Simulation summary

Q: What does PBEsol give for TiTaNi2AlSi3 (space group Pmm2)?
A: The formation energy is -0.44 eV atom⁻¹.

Task: estimate the EAM (force field) result for the (10$\bar{1}$0) surface plane of FeCo$_4$Pt (space group #191) (film thickness 3.5 Å).
Answer: E$_{surf}$ 2.41 J/m2

Task: estimate the HSE06 result for a germanium atom occupying a titanium lattice site in lithium niobate-type MgTiO$_3$ (1 out of 8).
Answer: calculated widest gap in the density of states around E$_F$ 4.993 eV and calculated HOMO-LUMO energy gap ΔE$_{HL}$ 4.993 eV
Measurements on undoped MgTiO3 (geikielite, R-3) find a band gap of 3.7 eV.

Q: What does PBEsol give for FeCo$_2$Ni (space group #123)?
A: The cell parameter a is 3.478 angstrom and the cell length c is 3.496 angstrom.

Q: What does MGGAC give for the (111) surface of Ca8Rh (space group Fm-3m) (12.7 Å film)?
A: The E$_{vac}$ − E$_F$ is 2.89 eV.

Q: What does PET-OMat-S (machine-learned potential) give for Au$_6$CuAgSn$_6$ (space group #146)?
A: The Hill-averaged shear modulus G$_H$ is 8.47 GPa, the E$_{Hill}$ is 24.21 GPa, the highest Γ-point phonon frequency of the simulation cell is 142.4 cm^-1, the mixing energy relative to Au$_3$AgSn$_3$ and Au$_3$CuSn$_3$ in the R$\bar{3}$ structure is -0.204 meV/atom, the Voigt-Reuss-Hill Poisson ratio ν$_{VRH}$ is 0.428 and the polycrystalline longitudinal sound velocity is 2.557 km/s.

Q: What does r2SCAN give for Hf$_3$Ir (space group #223)?
A: The cell parameter a is 5.339 angstrom, the density is 15.88 g cm⁻³, the average nearest-neighbor distance is 2.748 angstrom and the average distance between Ir and its 12 nearest neighbours is 2.985 angstrom.

Q: What does r2SCAN give for the (010) surface plane of IrSbS (space group #29) (film thickness 6.0 Å)?
A: The ionization potential is 4.86 eV.

Q: What does HSE12 give for the (010) surface of Hg2Zn2STe3 (space group Cm) (6.5 Å film)?
A: The calculated E$_g$ (direct) is 2.442 eV.

Task: estimate the r²SCAN+D3(BJ)-ATM result for Sb substituting for P in KAu2PSe4 (space group I222) (1 in 4).
Answer: substitutional energy 0.13 eV

Task: estimate the HSE06 result for PdAuIn$_4$ (space group #123).
Answer: mean density of states in a window of roughly ±0.4 eV centred on E$_F$ 0.321 states/eV per atom

Task: estimate the HSE12s result for the (010) surface plane of Cs$_6$AlSb$_3$ (space group #11) (film thickness 9.7 Å).
Answer: electron affinity (EA) 1.77 eV